{"formula": "amorphous SiO2 with 4.1 OH per nm²", "case": "reaction O-H* + O-SiPh(OMe)2* → (O)2SiPh(OMe)* + MeOH (later ligand exchange; following O-H* + SiPh(OMe)3 → O-SiPh(OMe)2* + MeOH; the grafted Si is bonded to one O of the surface), 1.45 nm² cell", "xc": "r2SCAN+rVV10", "remark": "one patch of a glass that a learned potential made", "zero-point vibrational energy correction to the barrier height [eV]": -0.08}